Calculated properties

Crystal & System & Functional & Remark & net Cu gain per ALD cycle at a substrate temperature of 300 °C [atoms/nm²] \\
\hline
thermal ALD of Cu on Cu(111) from [Cu(N,N'-diisopropylacetamidinate)]2, then Al(CH₃)₃ & doses: 10 Pa for 2 s then 100 Pa for 10 s, with 5 s purges, iPr-amd: N,N'-diisopropylacetamidinate & a mean-field microkinetic model on optB88-vdW//rev-vdW-DF2 (worse than guessing on published processes) & this model missed its lab check; the precursor already loosens a ligand as it lands; the model has no sink for the precursor's carbon, so any that stays limits growth; unlimited, CVD-like growth from an endless supply of gas, with solid Cu3Al favoured & 8400 \\